First-principles data

- monoclinic HfO2(-111), initially bare, with O replaced by 2 Br at 3.1 per nm², recoil ejection of Hf from the surface, kick along the outward normal to the Hf atom, which has 5 Hf-O and 2 Hf-Br bonds to the surface and lies 2.43 Å below the highest atom, 1.31 nm² cell at 0 K: r2SCAN mean Hf-O bond length between it and the substrate before the kick 2.11 angstrom, mean Hf-Br bond length between it and the substrate before the kick 2.79 angstrom, Bader partial charge on the recoil hafnium atom before it is kicked 2.56 e, average Bader charge on the bonded Br neighbours prior to recoil -0.62 e, average Bader charge on the bonded O neighbours prior to recoil -1.29 e